DFT results

Measurements on AlSb (F-43m) find a band gap of 1.58 eV (indirect). HSE06@PBE gives AlSb (F-43m) a theoretical energy band gap of 1.78 eV.